Relaxed structures from a DFT study of W on Ga's site near the interface of amorphous Al2O3 on amorphous InGaZnO4

They can include metastable forms and reference structures, such as a clean host or a free molecule. Learned potentials proposed many of the starting structures, and made any amorphous part.

A periodic cell (Al52Ga20In20O158Zn20), relaxed in r2SCAN:
270
Lattice="11 0 0 0 11 0 0 0 25.6374" pbc="T T T"
O 10.621 2.412 0.195
O 7.643 9.472 0.21
O 0.252 9.923 0.231
Ga 8.938 3.269 0.31
In 2.713 4.088 0.462
O 5.758 7.206 0.545
Zn 3.456 0.709 0.649
Zn 6.804 0.12 0.752
O 9.251 5.002 1.041
Ga 5.747 5.288 1.021
In 3.661 7.627 1.032
O 1.459 7.749 1.102
O 5.651 3.247 1.22
In 0.075 6.095 1.233
In 9.43 9.015 1.171
O 3.893 5.513 1.292
O 3.416 9.933 1.537
O 2.813 2.295 1.657
Zn 1.521 9.779 1.837
O 0.489 0.733 1.915
O 8.291 2.532 1.915
Zn 0.665 2.638 1.865
O 1.06 4.455 2.218
O 6.049 0.4 2.485
Ga 6.448 2.267 2.546
O 9.716 7.382 2.55
O 8.898 10.427 2.671
Zn 8.518 5.514 2.779
O 6.497 5.562 2.812
O 4.414 7.765 3.027
Ga 10.451 0.136 3.309
In 4.439 9.932 3.438
Ga 3.129 2.064 3.481
O 0.529 9.589 3.561
Zn 9.079 2.749 3.665
O 1.192 6.682 3.676
O 4.848 2.676 3.812
Zn 5.112 4.653 3.958
Ga 1.488 4.854 3.993
Ga 10.818 7.86 3.99
O 3.053 0.363 4.126
O 7.332 2.1 4.211
Zn 3.011 7.138 4.226
O 9.424 4.532 4.253
In 6.141 7.299 4.292
In 7.478 10.907 4.326
O 1.802 2.975 4.364
O 6.149 9.346 4.429
O 10.272 1.409 4.611
O 3.334 5.194 4.561
Zn 1.765 10.163 5.02
O 7.974 6.921 5.148
O 3.111 8.822 5.13
Ga 5.826 2.382 5.505
O 6.215 4.243 5.577
Zn 0.266 2.857 5.682
O 8.897 10.117 5.689
O 10.728 8.035 5.779
O 0.939 4.856 5.885
O 6.466 0.751 6.047
In 8.338 4.991 5.957
O 5.126 6.804 6.121
In 2.886 4.047 6.379
O 4.191 2.336 6.563
In 8.771 8.225 6.691
O 0.982 10.695 6.729
In 9.925 0.492 6.818
Zn 0.354 6.461 6.755
In 3.977 8.266 6.956
Zn 2.827 0.883 7.087
O 9.794 2.607 7.085
O 1.582 2.507 7.196
Zn 5.709 5.354 7.344
O 9.499 6.221 7.423
O 4.179 10.346 7.396
O 1.855 7.593 7.592
O 7.489 4.409 7.801
Ga 0.9 9.193 7.833
In 6.403 10.797 7.824
O 7.077 8.79 7.867
O 4.037 4.502 8.087
O 8.451 0.404 8.381
In 8.09 2.552 8.537
Ga 4.398 2.681 8.537
O 10.185 8.903 8.465
O 6.066 1.885 8.659
In 0.273 3.051 8.766
Zn 8.572 5.506 9.027
O 3.333 1.151 9.117
O 4.239 8.263 9.103
O 10.934 1.036 9.326
O 5.97 6.053 9.263
O 1.959 9.696 9.347
Ga 3.87 10.15 9.283
Zn 2.254 7.538 9.568
O 9.493 3.823 9.668
In 6.34 8.085 9.672
Zn 1.627 0.507 9.989
O 1.687 3.884 10.018
Ga 9.997 7.912 10.044
O 5.651 10.404 9.954
Ga 4.669 5.238 10.248
O 8.336 7.05 10.228
In 9.365 0.18 10.38
O 4.528 3.366 10.411
O 0.477 6.904 10.371
Zn 5.991 1.413 10.582
O 7.932 1.712 10.654
O 3.176 6.327 10.752
Ga 2.862 2.973 11.197
O 9.718 9.338 11.242
O 2.126 1.357 11.622
In 1.183 5.296 11.587
In 9.165 3.011 11.686
O 3.404 9.315 11.765
Ga 4.213 7.455 11.932
O 5.404 5.875 11.979
Zn 7.485 6.318 11.953
O 5.911 8.41 11.97
Zn 5.072 10.286 12.219
O 5.143 1.2 12.271
O 0.009 3.555 12.291
O 10.049 0.964 12.418
O 8.114 4.608 12.445
O 2.767 4.152 12.596
Ga 0.839 1.231 12.898
Ga 9.777 8.928 13.04
O 8.292 7.749 13.244
Ga 2.285 9.113 13.245
Zn 4.338 4.848 13.374
O 0.525 8.275 13.351
O 3.233 7.344 13.463
O 0.445 5.594 13.572
Ga 5.907 1.983 13.696
O 7.772 2.156 13.752
Ga 6.665 8.428 13.777
O 1.472 10.732 13.812
O 5.843 3.794 14.004
Al 0.021 3.953 14.076
Al 7.694 4.045 14.057
O 6.254 10.185 14.054
O 0.657 2.273 14.38
O 9.486 9.998 14.513
Al 0.602 6.974 14.559
In 9.317 1.118 14.766
O 9.37 3.765 14.841
O 7.402 5.569 15.024
O 3.036 9.221 15.073
O 5.688 7.591 15.217
O 4.069 5.67 15.318
Al 3.581 7.493 15.281
O 5.303 1.431 15.397
O 10.174 7.265 15.538
Al 1.847 10.428 15.557
O 1.917 6.745 15.658
Al 6.179 10.911 15.66
O 3.003 3.357 15.799
Al 5.763 5.686 15.81
O 0.63 4.232 15.927
Al 2.385 5.025 16.027
Al 8.623 6.497 15.96
Al 9.775 9 15.968
Al 1.335 2.475 16.078
O 7.82 0.315 16.225
O 2.168 0.947 16.301
O 8.144 8.249 16.291
Al 4.541 2.737 16.406
O 0.392 9.682 16.356
O 10.47 1.899 16.585
Al 9.754 3.603 16.664
O 5.684 4.094 16.773
O 5.498 9.736 16.781
Al 6.484 8.208 16.91
O 8.913 5.183 17.13
O 8.036 2.839 17.241
O 3.884 7.656 17.25
O 6.602 6.373 17.361
Al 7.246 4.369 17.582
O 2.661 10.122 17.741
Al 7.838 1.177 17.773
O 2.331 5.242 17.806
Al 4.142 9.3 17.82
O 4.207 1.898 17.915
O 1.498 2.587 18.033
Al 2.556 1.007 18.145
Al 0.915 9.577 18.076
Al 2.682 6.876 18.314
O 10.319 3.621 18.502
O 1.245 7.87 18.483
O 6.425 0.533 18.65
Al 10.825 1.819 18.583
O 10.137 9.131 18.601
O 6.765 8.495 18.683
O 0.801 0.234 18.8
O 9.249 0.883 18.788
Al 1.17 4.26 18.762
Al 7.194 6.782 19.112
O 7.451 4.718 19.311
O 8.951 6.784 19.267
Al 10.635 7.485 19.323
Al 9.389 4.995 19.371
Al 5.011 1.462 19.456
O 0.181 5.672 19.515
O 4.545 9.329 19.591
Al 9.43 10.361 19.66
Al 6.347 9.948 19.774
O 3.285 0.822 19.907
O 3.503 6.726 19.88
O 2.127 4.116 20.282
O 5.954 6.377 20.317
O 0.431 1.992 20.413
O 5.897 2.787 20.396
O 7.945 10.202 20.509
Al 0.93 0.26 20.693
Al 4.85 7.754 20.72
Al 6.091 4.617 20.756
O 1.948 9.759 20.779
O 5.516 0.307 20.913
Al 2.998 5.471 21.019
O 10.967 7.675 21.032
Al 3.671 10.354 21.009
O 9.52 4.71 21.117
O 10.378 10.482 21.083
Al 1.368 3.014 21.449
O 6.216 8.745 21.408
Al 0.065 5.849 21.545
Al 6.486 1.644 21.703
O 4.394 4.569 21.668
Al 1.567 8.238 21.748
O 1.847 6.415 21.939
O 3.634 8.465 21.916
Al 7.587 9.55 22.11
O 8.162 2.163 22.186
O 7.059 4.75 22.289
Al 8.623 3.897 22.372
O 0.982 0.482 22.507
O 2.698 2.436 22.479
O 0.605 4.172 22.464
Al 10.599 10.24 22.839
Al 4.152 3.31 22.899
O 9.061 9.053 22.946
O 3.781 10.947 22.858
O 7.054 0.047 23.073
O 5.552 2.224 23.106
O 10.28 6.185 23.172
O 0.762 8.9 23.296
Al 2.385 0.915 23.357
O 5.056 6.635 23.363
Al 4.171 8.088 23.56
Al 8.371 1.214 23.718
Al 6.505 5.77 23.66
Al 9.36 7.511 23.792
Al 5.321 10.978 23.766
O 9.31 3.845 24.014
Al 10.887 4.68 23.962
O 9.891 0.403 24.103
O 7.64 7.121 24.117
O 5.43 9.229 24.214
O 4.045 3.436 24.644
O 2.862 8.153 24.713
O 1.912 0.906 25.024
O 6.441 4.615 24.985
Al 1.051 8.433 25.035
O 7.57 1.988 25.085
Al 5.796 2.79 25.088
Al 6.626 8.24 25.112
O 1.034 5.023 25.223
O 5.205 0.863 25.312
O 10.264 7.67 25.314
Al 0.175 0.734 25.558

A periodic cell (Al104Ga39In40O316WZn40, charge +3), relaxed in HSE06:
540
Lattice="11 11 0 -11 11 0 0 0 25.6374" pbc="T T T"
O -1.352 16.112 -0.002
O -0.821 13.368 0.088
W -2.222 14.51 0.054
O -3.424 9.305 0.178
O 7.605 9.406 0.218
O 0.255 9.883 0.215
Ga -2.637 3.754 0.323
O 0.316 20.937 0.274
In 2.735 15.021 0.39
In 2.642 3.92 0.498
O 5.81 7.112 0.618
Zn 6.823 11.132 0.605
Zn 3.363 11.648 0.628
O -5.245 7.168 0.693
Zn -7.437 11.531 0.691
Zn -4.474 10.684 0.839
In 3.656 7.449 1.027
In -1.595 8.95 1.049
Ga -5.269 5.29 1.11
O -1.95 5.314 1.089
In -7.35 7.554 1.055
O 1.445 7.691 1.099
O -5.226 14.149 1.114
Ga -5.205 16.229 1.074
In 0.154 17.136 1.128
O 1.469 18.73 1.097
In -1.568 20.06 1.083
In 0.032 6.093 1.175
O 5.75 14.175 1.194
O 3.927 5.352 1.28
O 3.873 16.424 1.317
O 3.305 9.916 1.524
O -1.913 2.671 1.643
O -7.614 9.76 1.571
O -7.919 13.18 1.65
Zn 0.006 2.868 1.651
O 2.79 13.293 1.692
O 0.407 0.947 1.774
Zn 1.462 9.596 1.819
Zn -9.488 9.663 1.845
O 0.229 11.873 1.767
O -2.512 14.587 1.781
O 0.982 4.434 2.194
Zn 0.714 13.626 2.159
O 0.8 15.496 2.231
O 5.826 11.261 2.295
O -5.418 11.226 2.357
O -1.278 7.463 2.542
O -2.209 10.395 2.5
Ga -5.154 13.048 2.521
O -1.304 18.291 2.479
O 8.883 10.422 2.606
Ga 5.966 13.06 2.577
O -4.559 5.514 2.88
O -4.537 16.565 2.873
Zn -2.493 5.74 2.951
O 4.339 7.742 3.015
O -6.634 7.67 3.09
Ga 10.427 11.246 3.15
Ga -0.689 11.137 3.188
Zn -2.579 16.905 3.301
In 4.351 9.907 3.367
O 0.46 9.667 3.516
In -6.745 9.826 3.528
O -3.659 12.799 3.531
Ga -8.1 12.986 3.452
Ga 2.999 13.024 3.548
O 0.439 20.634 3.483
Zn -2.061 2.796 3.578
O 1.141 6.682 3.677
Zn -2.159 13.863 3.703
O 1.198 17.705 3.655
O 7.263 12.955 3.849
O -6.308 13.604 3.885
O 4.715 13.624 3.879
Ga -0.185 18.874 3.908
Ga 1.421 4.844 3.974
Ga -0.193 7.909 3.975
Zn -5.915 15.637 4.002
Zn 5.083 15.637 4.03
Ga 1.385 15.874 3.977
O -8.124 11.301 4.119
O 2.982 11.329 4.139
Zn 2.952 7.1 4.243
In -3.569 10.822 4.21
O 1.508 13.911 4.157
O -1.647 4.51 4.287
In -4.914 7.302 4.306
In 6.007 7.349 4.344
In 7.493 10.861 4.278
Zn 3.003 18.041 4.307
O 1.723 2.988 4.397
O -4.952 9.357 4.449
O 6.073 9.391 4.389
O -1.627 15.528 4.383
O -0.897 12.421 4.484
O -0.833 1.398 4.551
O 3.293 5.162 4.551
O 3.247 16.057 4.562
O -3.055 6.88 5.049
Zn -9.39 10.109 5.045
Zn 1.693 10.134 5.044
O -7.996 8.785 5.137
O 3.05 8.795 5.119
O -3.11 17.859 5.066
O -2.153 10.059 5.539
O -4.699 15.087 5.474
Ga -5.353 13.365 5.578
Ga 5.741 13.369 5.584
O 6.239 15.154 5.557
Zn 0.154 2.891 5.675
O 8.81 10.08 5.706
Zn 0.157 13.964 5.688
O -0.375 18.993 5.68
O -0.318 8.073 5.757
O 0.893 4.895 5.875
O -4.372 11.895 5.92
O 0.918 15.892 5.861
In -2.681 4.981 5.99
O 6.615 11.855 6.022
O -5.962 6.769 6.093
In -2.731 15.95 6.08
O 5.074 6.811 6.157
In 2.795 4.014 6.372
In 2.826 15.099 6.47
In -2.277 8.213 6.619
In -1.174 11.543 6.56
O -6.893 13.276 6.598
O 4.122 13.352 6.569
O 0.875 10.73 6.719
In -2.252 19.21 6.707
Zn 0.342 6.518 6.755
O -10.107 10.693 6.75
In 9.837 11.506 6.757
Zn 0.304 17.506 6.75
In -7.077 8.271 6.947
In 3.902 8.308 6.956
O -1.279 13.629 7.025
O -1.269 2.599 7.074
Zn -8.284 11.895 7.135
Zn 2.761 11.931 7.122
O 1.491 2.522 7.199
O 1.503 13.56 7.163
O -6.802 10.366 7.301
O 4.177 10.398 7.32
Zn -5.308 5.397 7.413
O -1.548 6.29 7.394
O -1.567 17.219 7.411
Zn -5.371 16.447 7.491
O 1.769 7.696 7.629
O 1.798 18.631 7.588
In -4.614 10.809 7.663
O -3.533 4.455 7.814
O -3.932 8.798 7.777
O 7.057 8.779 7.848
In 6.453 10.81 7.776
Ga 0.849 9.306 7.933
O -3.619 15.433 7.874
Ga 0.872 20.238 7.915
O 4.007 4.462 7.983
O 4.038 15.51 8.064
O -2.556 11.419 8.166
O 8.472 11.422 8.395
In -2.921 13.545 8.545
O -0.837 19.86 8.461
O -0.847 9.055 8.645
O -4.926 12.866 8.644
O 6.072 12.91 8.645
In 8.085 13.577 8.557
Ga -6.591 13.703 8.582
Ga 4.406 13.714 8.588
In 0.261 3.043 8.822
In 0.247 14.022 8.822
Zn -2.42 5.55 9.037
O -6.772 8.302 9.034
O 4.217 8.328 9.052
O -7.65 12.133 9.107
O 3.324 12.187 9.105
Zn -2.433 16.486 9.088
Ga -7.089 10.188 9.203
Ga 3.898 10.223 9.204
O -5.05 6.111 9.299
O -9.009 9.728 9.347
O -0.024 1.053 9.417
O 5.903 6.119 9.352
O 1.994 9.774 9.363
O -0.028 12.062 9.455
Zn 2.28 7.595 9.601
In -4.672 8.146 9.642
Zn 2.259 18.556 9.578
O -1.524 3.841 9.651
In 6.307 8.148 9.7
O -1.554 14.768 9.654
O -5.267 10.358 9.782
O 5.685 10.42 9.841
O 1.664 3.922 10.037
In -1.625 10.938 10.023
O 1.67 14.91 10.005
Zn -9.329 11.503 10.081
Zn 1.664 11.519 10.129
Ga -1.02 18.927 10.077
O -2.661 7.102 10.233
Ga -0.987 7.93 10.176
O -2.668 18.059 10.238
Ga 4.706 5.285 10.443
O 0.504 6.94 10.414
In 9.4 11.228 10.435
O -6.497 14.432 10.386
O 4.516 14.424 10.408
Ga 4.71 16.291 10.369
O 0.474 17.929 10.382
Zn -4.862 12.207 10.555
Zn 6.051 12.333 10.578
O -2.917 12.503 10.595
O 7.971 12.737 10.663
O 3.216 6.416 10.805
O 3.224 17.411 10.763
Ga 2.851 3.029 11.201
Ga 2.849 14.041 11.212
O -1.236 9.392 11.336
O -1.263 20.371 11.259
In 1.208 5.354 11.644
In 1.154 16.326 11.601
In -1.838 3.06 11.724
O -8.851 12.415 11.668
O 2.156 12.428 11.699
O -7.604 9.366 11.824
In -1.824 13.832 11.774
O 3.386 9.351 11.866
O -5.571 5.931 12.037
Zn -3.494 6.372 11.99
Ga -6.769 7.513 11.976
Ga 4.219 7.521 12.015
O -5.093 8.472 11.977
O 5.895 8.482 11.966
Zn -3.447 17.279 11.994
O 5.436 5.934 12.089
O -5.764 12.207 12.226
O -0.042 3.716 12.304
O 5.221 12.226 12.281
O -0.045 14.646 12.266
Zn -6.006 10.32 12.431
Zn 4.987 10.337 12.412
O -2.891 15.52 12.405
O -0.918 1.042 12.474
O -2.904 4.642 12.459
O 2.805 15.272 12.541
O 2.825 4.235 12.555
O -0.885 12.052 12.781
Ga 0.878 1.257 12.964
Ga 0.935 12.265 13.051
Ga -1.213 19.923 13.058
Ga -1.204 8.983 13.155
O -2.709 18.765 13.22
O -2.696 7.798 13.252
Ga -8.73 9.114 13.289
Ga 2.284 9.113 13.348
Zn 4.341 15.899 13.441
O 0.525 19.277 13.388
Zn 4.338 4.885 13.466
O 3.247 7.356 13.54
O 0.536 8.298 13.455
O 3.249 18.372 13.496
O 0.516 16.618 13.613
O 0.595 5.638 13.672
Ga -5.069 13.027 13.676
Ga 5.942 13.041 13.717
O -3.219 13.172 13.747
Ga 6.679 8.445 13.775
Ga -4.315 8.452 13.8
O -9.538 10.743 13.846
O 7.806 13.211 13.78
O 1.556 10.761 13.909
O -5.132 14.826 14.039
O 5.868 14.841 14.031
Al 0.051 4.024 14.103
Al -3.275 4.102 14.092
O -4.761 10.2 14.086
O 6.242 10.191 14.085
Al -3.257 15.045 14.063
Al 0.059 14.985 14.062
O 0.818 2.423 14.335
O 0.981 13.499 14.356
O 9.479 9.996 14.516
Al 0.616 17.985 14.615
Al 0.644 7.007 14.685
O -1.506 9.96 14.665
In -1.694 12.084 14.8
In 9.283 12.101 14.787
O -1.573 14.769 14.839
O -1.59 3.854 14.861
O -3.562 5.606 15.075
O 3.119 9.24 15.129
O -7.94 9.251 15.08
O -3.526 16.563 15.053
O -5.278 7.623 15.238
O 5.74 7.599 15.227
Al -7.391 7.525 15.307
Al 3.636 7.513 15.346
O 4.101 16.714 15.347
O 4.118 5.696 15.362
O -5.694 12.455 15.357
O 5.323 12.463 15.401
Al -9.131 10.442 15.587
Al 1.958 10.46 15.644
O -0.826 18.271 15.57
O -0.792 7.257 15.657
Al -4.821 10.949 15.681
Al 6.175 10.934 15.684
O 1.942 17.783 15.705
O 3.045 3.388 15.781
Al -5.204 5.715 15.85
O 1.973 6.781 15.782
Al -5.176 16.687 15.813
O 3.061 14.422 15.866
O 0.666 4.258 16.028
O 0.645 15.279 16.031
Al -1.212 20.01 15.975
Al 1.371 2.511 16.059
Al 2.442 5.042 16.076
Al -2.362 6.511 16.057
Al -1.161 8.99 16.14
Al 1.41 13.531 16.095
Al 2.412 16.065 16.069
Al -2.371 17.515 16.051
O 7.817 11.32 16.23
O -3.19 11.365 16.229
O 8.17 8.279 16.333
O -8.814 11.978 16.283
O 2.257 12.01 16.327
O -2.827 8.253 16.379
O 0.498 9.683 16.372
Al -6.42 13.77 16.373
Al 4.586 13.771 16.435
O 0.404 20.687 16.354
O -0.524 1.881 16.475
O -0.459 12.897 16.52
Al -1.227 3.581 16.669
Al -1.152 14.61 16.654
O -5.471 9.768 16.807
O 5.526 9.755 16.808
O -5.262 15.102 16.778
O 5.717 15.122 16.791
Al -4.503 8.221 16.938
Al 6.502 8.227 16.925
O -2.089 5.163 17.207
O 8.041 13.827 17.242
O -2.019 16.182 17.199
O -7.081 7.692 17.253
O 3.964 7.668 17.304
O -2.894 13.855 17.262
O -4.315 17.388 17.348
O -4.382 6.394 17.394
Al -3.742 4.35 17.622
Al -3.71 15.364 17.591
O -8.318 10.148 17.703
O 2.739 10.188 17.736
Al -6.837 9.331 17.817
Al -3.104 12.199 17.776
Al 7.872 12.169 17.783
O 2.389 16.266 17.837
O 2.509 5.196 17.85
Al 4.186 9.315 17.86
O -6.758 12.904 17.861
O 1.517 2.584 18.025
O 4.295 12.948 17.958
Al 1.005 9.605 18.075
Al -8.419 12.032 18.108
O 1.543 13.59 18.068
Al 0.932 20.588 18.063
Al 2.643 12.069 18.158
Al 2.707 6.874 18.307
Al 2.711 17.907 18.303
O -0.688 3.532 18.477
O -0.835 9.107 18.482
O -0.624 14.599 18.51
O 1.291 18.91 18.505
Al -0.139 1.804 18.614
Al 1.139 4.299 18.636
O 1.365 7.967 18.56
O -4.521 11.568 18.648
Al -0.108 12.816 18.616
O -0.831 20.143 18.61
O -4.281 8.492 18.721
O 6.74 8.498 18.711
O 6.47 11.541 18.68
Al 1.202 15.282 18.744
O -10.153 11.222 18.807
O 0.845 11.218 18.842
O -1.685 11.863 18.768
O 9.295 11.851 18.767
O 0.12 5.758 18.878
Al -3.79 17.793 19.126
Al -1.545 5.063 19.193
Al -3.79 6.786 19.15
O -3.532 4.745 19.335
O -2.053 6.849 19.329
Al -0.304 7.448 19.255
O -3.559 15.757 19.314
Al -1.564 16.041 19.258
O -2.032 17.822 19.263
Al -0.334 18.511 19.319
Al -5.953 12.495 19.385
O 0.207 16.709 19.449
Al 5.107 12.52 19.501
O -6.448 9.373 19.601
O 4.546 9.356 19.645
Al -1.504 10.322 19.606
Al 9.459 10.356 19.681
Al -4.615 9.978 19.762
Al 6.367 9.968 19.802
O 3.563 17.738 19.842
O 3.437 6.745 19.928
O -7.665 11.87 19.859
O 3.312 11.907 19.915
O 1.854 4.242 20.346
O 5.938 6.41 20.32
O 2.139 15.137 20.287
O 0.454 1.943 20.405
O -4.992 6.396 20.405
O -5.139 13.84 20.352
O -2.991 10.152 20.468
O 7.97 10.206 20.527
O 0.467 12.958 20.468
O 6.001 13.793 20.488
Al -6.125 7.779 20.677
Al 4.835 7.781 20.712
Al -10.038 11.237 20.692
Al 0.982 11.219 20.715
Al -4.94 15.659 20.727
O -8.959 9.783 20.831
Al 6.21 15.62 20.801
O -1.22 4.708 20.918
O 2.075 9.753 20.863
Al -7.265 10.439 20.929
O -5.437 11.348 20.87
O 5.522 11.348 20.921
Al 2.93 5.475 21.031
O 0.127 7.47 20.984
O -0.544 10.347 21.039
Al 3.737 10.501 20.975
O -1.433 15.713 21.003
Al 3.042 16.494 20.982
O 0.009 18.69 21.024
O 10.418 10.475 21.103
O -4.801 8.799 21.433
Al 1.295 2.981 21.476
O 6.204 8.776 21.451
Al 1.38 14.051 21.46
Al 0.098 16.852 21.503
O 4.357 4.594 21.63
Al -4.566 12.71 21.636
O 4.445 15.623 21.687
Al 1.612 19.237 21.746
Al 0.069 5.765 21.765
Al 1.696 8.142 21.752
Al 6.622 12.641 21.839
O 1.864 17.408 21.901
O 3.631 8.192 22.015
O -7.339 8.29 21.953
O -2.861 13.076 22.049
Al -3.35 9.502 22.061
Al 7.576 9.633 22.146
Al -2.363 14.814 22.125
O 1.821 6.25 22.152
O -3.759 4.799 22.319
O 8.299 13.309 22.283
O -3.918 15.703 22.252
Al -2.054 4.153 22.389
O 0.974 11.417 22.537
O -9.981 11.535 22.509
O -8.292 13.475 22.5
O 2.708 13.457 22.518
O 0.61 15.214 22.465
O 0.386 3.905 22.635
O -7.121 10.931 22.745
Al -0.358 10.128 22.805
O 3.768 10.932 22.845
O -1.897 8.945 22.899
Al 4.185 14.344 22.879
Al -6.841 14.373 22.897
Al -0.384 21.322 22.87
O 9.067 9.165 23.004
O 6.95 11.094 23.024
O -1.151 5.867 23.092
O -3.907 10.952 23.089
O -5.417 13.294 23.081
O 5.634 13.37 23.138
O -0.726 17.228 23.112
O 0.809 8.798 23.27
Al -8.512 11.867 23.296
O 0.779 19.945 23.291
Al 2.37 11.917 23.354
O 5.168 6.439 23.644
Al -6.847 7.926 23.582
Al 4.214 7.869 23.622
Al -2.616 12.156 23.597
Al -4.381 5.677 23.715
O -5.866 6.519 23.705
Al -1.666 7.382 23.747
Al -5.629 10.801 23.696
Al 5.302 10.826 23.733
O -1.656 14.699 23.713
Al -4.3 16.69 23.701
Al -1.583 18.585 23.746
Al 8.716 12.717 23.915
Al -0.162 15.763 23.953
O -1.125 11.327 24.065
O -3.277 18.116 24.114
O -3.35 7.064 24.166
O 5.412 9.106 24.233
O 10.034 11.552 24.216
O -1.667 3.511 24.255
Al 0.131 3.914 24.342
O -5.637 9.119 24.253
O 4.14 14.493 24.645
O -6.864 14.474 24.657
O 2.849 19.038 24.726
O 2.893 8.015 24.759
O -3.382 13.059 24.948
Al 1.08 8.337 24.999
O -8.818 11.538 24.96
O 1.814 12.021 25.018
Al -5.252 13.601 25.002
Al 5.742 13.611 25.03
Al 1.091 19.477 25.008
Al -4.463 8.069 25.085
Al 6.626 8.142 25.121
O -4.082 15.564 25.119
O -4.271 4.57 25.151
O 1.068 5.107 25.218
O -0.69 7.611 25.217
O -5.7 11.753 25.221
O 5.086 11.807 25.224
O 7.485 12.895 25.205
O 1.13 15.95 25.167
O -0.682 18.734 25.282
O 0.616 2.568 25.372
Al 0.471 0.749 25.525
Al 0.091 11.696 25.518
